DFT results

When orthorhombic Ba2MgInZn2Ga4 (C222, no. 21) (-1% isotropic strain within the (001) plane) is calculated with PBEsol, the lowest optical-branch frequency at the BZ center (negative for an imaginary mode) is 53.45 cm-1.
When monoclinic VNO (P2_1/c, no. 14) is calculated with BLYP+U, the volume is 9.7 Å³ per atom.
We ran PBEsol on tetragonal AgAuGa2Se4 (I-4, no. 82) and found that its heat of formation is -0.35 eV per atom.
When Zr3MoCN3 (Amm2) is calculated with PBEsol+DMFT, the maximum dynamically screened moment of a d shell in the paramagnetic state is 0.260 μ_B, the maximum equal-time d-shell moment is 1.707 μ_B and the quasiparticle mass enhancement is 1.154.
We ran PBEsol+DMFT on tetragonal CoAuP (P4/nmm, no. 129) and found that its theoretical energy band gap is 0.00 eV.
When monoclinic ordered In0.5Ga1.5Te5 (Cm, no. 8) is calculated with PET-MAD-S 1.6+D3(BJ) (machine-learned potential), the heat of formation is -0.30 eV per atom.
We ran r2SCAN+rVV10 on tetragonal TiAu2 (P4/nmm, no. 129) and found that its heat of formation is -0.33 eV per atom.
When trigonal SnPbS4 (P3m1, no. 156) (1/1 superlattice) is calculated with rev-vdW-DF2, the average lattice thermal conductivity at room temperature is 4.514 W/mK, the κ_L perpendicular to c at room temperature is 6.411 W/mK, the c-axis lattice thermal conductivity at room temperature is 0.720 W/mK and the orientation-averaged phonon thermal conductivity at room temperature for isotopically pure material is 4.556 W/mK.
We ran HSE06 on rhombohedral Sc2SnTe (R3m, no. 160) and found that its theoretical energy band gap is 0.00 eV.
We ran r²SCAN on HfZrAsP (P63mc) and found that its lattice constant a is 3.736 angstrom, its unit-cell parameter c is 12.64 angstrom, its density ρ is 8.169 g/cc and its average nearest-neighbor distance ⟨d_NN⟩ is 2.620 angstrom.
When tetragonal SrRhGe3 (I4mm, no. 107) (at a pressure of 5 GPa) is calculated with PBEsol (remark: without LO-TO splitting), the highest optical phonon frequency at Γ is 269 cm-1.
When TaAl (Cmmm) is calculated with HSE06 (remark: doubtful: it includes the strain energy of another functional's geometry), the heat of formation is -0.30 eV per atom. As measured, TaAl (phase not stated) has a formation enthalpy of -19.2 kcal/mol (298 K).
We ran PBEsol on chalcopyrite AgGaS2 (I-42d, no. 122) and found that its heat of formation is -0.53 eV per atom. Experimentally, it has a formation enthalpy of -302.8 kJ/mol (298 K, EMF).
When rhombohedral Ba4N2HI (R-3m, no. 166) is calculated with AM05, the Voigt–Reuss–Hill shear modulus is 19.03 GPa, the polycrystalline Young's modulus (Hill) is 48.51 GPa, the elastic constant C11 is 66.57 GPa, the elastic constant C12 is 25.43 GPa and the elastic constant C13 is 19.52 GPa.
When L12 Pt3Ag (Pm-3m) is calculated with r²SCAN, the intrinsic resistivity at 300 K is 8.9 μΩ·cm.
We ran PET-OMat-S (machine-learned potential) on tetragonal LiCuIn2Se4 (I-42m, no. 121) and found that its heat of formation is -0.66 eV per atom.